Simulation summary

According to r²SCAN, BaSrMnSbO6 (F-43m, cubic) has an average DOS within approximately ±0.2 eV of the Fermi level of 0.148 states/eV per atom, a spin polarisation of the electronic states near the Fermi level of 100 % and a maximum site-projected spin moment of 3.717 μ_B.